Computed values

Formula & Symmetry & System & Functional & Remark & Result \\
\hline
TaTe4I & P-1 & P substituting for Te (site 3 of 4), 6.25% P & rVV10 & - & calculated energy gap between occupied and unoccupied states 0.000 eV \\
cubic double perovskite Sr2AlNbO6 & - & Hg_Al, 1 of 4 replaced & HSE06 hybrid DFT & - & calculated energy gap between occupied and unoccupied states 0.000 eV \\
Fe1 I1 K2 O6 & Fm-3m, No. 225 & neutral V_Fe, supercell of 40 atoms & HSE06 hybrid DFT & not the ground state & calculated energy gap between occupied and unoccupied states 0.410 eV; net spin magnetisation per cell 18 Bohr magnetons; max. atomic spin moment ms 4.200 Bohr magnetons \\
As3 In6 P1 Sb2 & P-4m2, No. 115 & - & HSEsol & - & calculated energy gap between occupied and unoccupied states 0.112 eV \\
orthorhombic Cu2CdGeS4 & - & Br_S (site 2 of 3), 1 of 16 replaced & PBEsol+D3(BJ) & - & calculated energy gap between occupied and unoccupied states 0.000 eV \\
Ge6 Se3 Sn1 Te4 & Cm, No. 8 & neutral V_Se (site 1 of 3), supercell of 42 atoms & DFT-LDA & - & calculated energy gap between occupied and unoccupied states 0.000 eV \\
BeAs2 & C2/c & Pb substituting for As (site 2 of 5), 1 in 16 & HSE06 hybrid DFT & - & calculated energy gap between occupied and unoccupied states 0.000 eV \\
FeC6N6H8O2 & C2/m, No. 12 & F_O, 1 of 4 replaced & HSE06 hybrid DFT & - & calculated energy gap between occupied and unoccupied states 0.653 eV; net spin magnetisation per cell 7 Bohr magnetons; max. atomic spin moment ms 3.634 Bohr magnetons \\